Computed values

## HfNb<sub>2</sub>VC<sub>4</sub> (space group No. 139)
rev-vdW-DF2 results
N(E) within ~0.2 eV of E<sub>F</sub>: 0.395 states/eV per atom